Computed values

aqueous cleavage of the Sn-O bond of Sn(OH)3-OSn(OH)2CH3 (a cluster model of a tin-oxo resist) by F⁻, 3 addl. explicit H2O, 1 M etchant, alt. path (not lowest found), ligand association at the metal first | ωB97M-V/C-PCM//B3LYP-D4 (remark: this method missed its lab check; the metal has fewer neighbors than in many solids, so may react far more easily than its film; the metal may hold too few waters; ωB97M-V's barriers on metals are below measured ones; forms with a further bridge, which can be much lower, were left out) | free energy of activation ΔG_act (25 °C, max. rise from reactants or any prior minimum): 57.8 kJ mol⁻¹
Ge–O bond cleavage in Ge(OGeH3)2(OH)-OGeH3 (a cluster model of GeO2) by HCl in aqueous solution, reactants plus 3 explicit H2O, preformed etchant complex conc. 1 M, associative mechanism | ωB97M-V/SMD//B3LYP-D4 (remark: this method missed its lab check) | free energy of activation ΔG_act (25 °C, max. rise from reactants or any prior minimum): 23.2 kJ mol⁻¹ | log10(k_Eyring/s⁻¹) per bond at 25 °C with 1 mol/L pre-associated etchant: 8.7
Ge(OH)2F-SiH3 + HO2⁻ reaction in aqueous solution (Ge–Si bond oxidation, SiGe cluster model), 3 extra explicit H2O, [etchant] = 1 M, multistep oxidation, not the lowest path found | PBE0-D3(BJ)/SMD//B3LYP-D4 (remark: this method missed its lab check; rough, as a constrained structure stands in for a saddle; ωB97M-V's barriers for Ge and SiGe are far above those from measured etch rates) | free energy of activation ΔG_act (25 °C, max. rise from reactants or any prior minimum): 70.5 kJ mol⁻¹
Si–N bond cleavage in Si(NHSiH3)2(NH2)-NH2 (a silicon nitride cluster model) by HF2⁻ with NH4⁺ in aqueous solution, reactants plus 3 explicit H2O, preformed etchant complex conc. 1 M, associative mechanism, alt. to lowest path found | PBE0-D3(BJ)/SMD//B3LYP-D4 (remark: this method missed its lab check; ωB97M-V's Si-N barriers are far below those from measured etch rates) | free energy of activation ΔG_act (25 °C, max. rise from reactants or any prior minimum): 30.3 kJ mol⁻¹
the aqueous cleavage of the Si-N bond of Si(NHSiH3)3-NH2 (a cluster model of silicon nitride) by water (helped by HF), 3 further explicit waters, etchant at 1 mol/L, an alternative to the lowest path found, associative path | PBE0-D3(BJ)/SMD//B3LYP-D4 (remark: this method missed its lab check; ωB97M-V's Si-N barriers are far below those from measured etch rates) | free energy of activation ΔG_act (25 °C, max. rise from reactants or any prior minimum): 54.0 kJ mol⁻¹
aqueous cleavage of the Si-O bond of Si-OH at a corner of the cage Si4O6, whose other corners bear H (a cluster model of SiO2) by HF2⁻, 3 added explicit waters, c(etchant) = 1 mol/L, along the associative path | PBE0-D3(BJ)/SMD//B3LYP-D4 (remark: this method missed its lab check) | free energy of activation ΔG_act (25 °C, max. rise from reactants or any prior minimum): 37.6 kJ mol⁻¹ | lg(k/s⁻¹) per bond from Eyring theory at 25 °C and c(etchant) = 1 mol/L: 6.2
the aqueous cleavage of the Si-N bond of Si(NH2)3-NH2 (a cluster model of silicon nitride) by water, 2 further explicit waters, in pure water, associative path | ωB97M-V/C-PCM//B3LYP-D4 (remark: this method missed its lab check; ωB97M-V's Si-N barriers are far below those from measured etch rates) | free energy of activation ΔG_act (25 °C, max. rise from reactants or any prior minimum): 82.2 kJ mol⁻¹ | per-bond log10 TST rate (rate in s⁻¹) in water alone at T = 25 °C: -1.6
the aqueous cleavage of the Si-N bond of Si(NH2)2(OH)-NHSiH3 (a cluster model of silicon nitride) by H3PO4, 2 further explicit waters, etchant at 1 mol/L, an alternative to the lowest path found, associative path | PBE0-D3(BJ)/SMD//B3LYP-D4 (remark: this method missed its lab check; rough, as a constrained structure stands in for a saddle; ωB97M-V's Si-N barriers are far below those from measured etch rates) | free energy of activation ΔG_act (25 °C, max. rise from reactants or any prior minimum): 47.6 kJ mol⁻¹
Si(NH2)F2-NHSiH3 + 2 HF reaction in water (Si–N cleavage, silicon nitride cluster model), reactants plus 3 explicit H2O, preformed etchant complex conc. 1 M, associative mechanism, alt. to lowest path found | PBE0-D3(BJ)/SMD//B3LYP-D4 (remark: this method missed its lab check; rough, as a constrained structure stands in for a saddle; ωB97M-V's Si-N barriers are far below those from measured etch rates) | free energy of activation ΔG_act (25 °C, max. rise from reactants or any prior minimum): 53.2 kJ mol⁻¹
H3PO4 cleavage of the Si-O bond in Si(CF3)(OH)2-OSiH3, a cluster model of a low-k film or silane monolayer, in aqueous solution, 3 additional explicit water molecules, 1 M etchant, associative pathway, not the lowest path found | LC-ωPBE-D3(BJ)/SMD//B3LYP-D4 (remark: this method missed its lab check) | free energy of activation ΔG_act (25 °C, max. rise from reactants or any prior minimum): 46.0 kJ mol⁻¹
Si–N bond-breaking reaction between HF2⁻ and a cluster mimicking silicon nitride (Si(NH2)2(OH)-NHSiH3) under aqueous conditions, 2 added explicit waters, c(etchant) = 1 mol/L, along the associative path | LC-ωPBE-D3(BJ)/SMD//B3LYP-D4 (remark: this method missed its lab check; probably overstates the barrier, as another protonated group would leave first; ωB97M-V's Si-N barriers are far below those from measured etch rates) | free energy of activation ΔG_act (25 °C, max. rise from reactants or any prior minimum): 76.8 kJ mol⁻¹ | lg(k/s⁻¹) per bond from Eyring theory at 25 °C and c(etchant) = 1 mol/L: -0.7
Zr–O bond cleavage by HCl in the zirconium silicate cluster model ZrF3-OSi(OH)3 in aqueous solution, with 3 extra explicit solvent waters and 1 molar etchant (already assembled), an alternative to the lowest-lying pathway found, new ligand first attaches to the metal center | ωB97M-V/C-PCM//B3LYP-D4 (remark: this method missed its lab check; the metal has fewer neighbors than in many solids, so may react far more easily than its film; the metal may hold too few waters; ωB97M-V's barriers on metals are below measured ones; forms with a further bridge, which can be much lower, were left out) | free energy of activation ΔG_act (25 °C, max. rise from reactants or any prior minimum): 53.7 kJ mol⁻¹
aqueous cleavage of the Si-O bond of SiF-O at a corner of the prism Si6O9, on the edge between its two triangles, whose other corners bear H (a cluster model of SiO2) by water (helped by H3PO4), 3 added explicit waters, c(etchant) = 1 mol/L, along the associative path | ωB97M-V/C-PCM//B3LYP-D4 (remark: this method missed its lab check) | free energy of activation ΔG_act (25 °C, max. rise from reactants or any prior minimum): 71.3 kJ mol⁻¹ | lg(k/s⁻¹) per bond from Eyring theory at 25 °C and c(etchant) = 1 mol/L: 0.3
Si-Si bond breaking in Si(OH)2-Si by F⁻/NH4⁺ in water, edge site, ten-atom Si cage with H termination, (100)-face cluster model, reactants plus 3 explicit H2O, preformed etchant complex conc. 1 M, associative mechanism | ωB97M-V/SMD//B3LYP-D4 (remark: this method missed its lab check) | free energy of activation ΔG_act (25 °C, max. rise from reactants or any prior minimum): 33.2 kJ mol⁻¹ | log10(k_Eyring/s⁻¹) per bond at 25 °C with 1 mol/L pre-associated etchant: 7.0
HF2⁻-mediated Mo–O bond scission in the MoO3 model cluster MoO2(OH)-OMoO2OH in water, no further explicit waters, etchant at 1 mol/L, an alternative to the lowest path found, a path on which the metal first binds the new group | ωB97M-V/C-PCM//B3LYP-D4 (remark: this method missed its lab check; the metal has fewer neighbors than in many solids, so may react far more easily than its film; the metal may hold too few waters; with so few waters the barrier may be far off; ωB97M-V's barriers on metals are below measured ones; forms with a further bridge, which can be much lower, were left out) | free energy of activation ΔG_act (25 °C, max. rise from reactants or any prior minimum): 45.9 kJ mol⁻¹
the aqueous cleavage of the Si-Si bond of SiF3-Si(OH)3 (a cluster model of silicon) by F⁻, 3 further explicit waters, etchant at 1 mol/L, associative path | PBE0-D3(BJ)/SMD//B3LYP-D4 (remark: this method missed its lab check) | free energy of activation ΔG_act (25 °C, max. rise from reactants or any prior minimum): 107.8 kJ mol⁻¹ | lg(k/s⁻¹) per bond from Eyring theory at 25 °C and c(etchant) = 1 mol/L: -6.1